[HSE06 on r²SCAN geometries] low-density a-InGaZnO4 model with ρ = 4.75 g·cm⁻³, O atom (bonded to 2 Ga and 1 Zn; 2.91 Å from the defect) at an O vacancy (charge 0; the missing O was bonded to 1 In, 1 Ga and 1 Zn; nearest metals In at 1.7 Å, Ga at 1.7 Å, Zn at 2.4 Å, Ga at 3.0 Å and Zn at 3.7 Å) (remark: such values missed their lab check; a learned potential made the glass): quadrupole coupling C_Q of ¹⁷O = 5.09 MHz